Simulation summary

At the Tersoff (force field) level, a nanosheet of boron nitride (ε = +2.4% along the shortest lattice translation, zero transverse strain) (remark: without LO-TO splitting) shows a highest zone-center phonon frequency of 1618 cm⁻¹.